DFT-r2SCAN run on Co5 Fe3 in #5 finished: electronic density of states at the Fermi level N(EF) = 0.57 per eV per atom
DFT-r2SCAN run on Ge1 Mg4 Rh2 Sn1 in #187 finished: imaginary part of the interband dielectric function at 3 eV = 7.9, imaginary part of the interband dielectric function at 5 eV = 8.0
r2SCAN shifted to the HSE06 gap run on RbAcTiO4 in P21/m finished: direct absorption onset at α = 1 μm⁻¹ = 5.69 eV, calculated E_onset − Eg = 0.61 eV, direct absorption onset at α = 10 μm⁻¹ = 6.09 eV, absorption coefficient at 589 nm from direct transitions = 0.00 per μm, ideal solar conversion efficiency of a 0.5 micron thick PV cell without phonon-assisted absorption = 0.0 %
DFT-r2SCAN run on Ga2 Pt4 Sr3 in #12 finished: imaginary part of the interband dielectric function at 3 eV = 11, imaginary part of the interband dielectric function at 5 eV = 5.1